C3 Sc2 W1 (Immm)
functional: DFT (r2SCAN)
V/N: 11.4 Å3/atom

Hg4Zn3Se2S5 (C2)
functional: DFT (r2SCAN)
magnetic moment: 0.00 μB/atom

Al6 Li1 O18 Sr6 Ta1 (R-3), carriers: electrons
functional: hybrid DFT (HSE06)
smallest principal electron effective mass (HSE06): 0.46 m₀
HSE06 electron effective mass along the heaviest direction: 0.53 m₀
electron density-of-states effective mass (HSE06): 0.46 m₀
assured electron density-of-states effective mass (HSE06): 0.46 m₀
HSE06 Fermi surface complexity factor for electrons: 0.9
assured Fermi surface complexity factor for electrons from HSE06: 0.9

Ir2S3 (iridium(III) sulfide) (Pbcn)
functional: DFT (r2SCAN)
V/N: 15.8 Å3/atom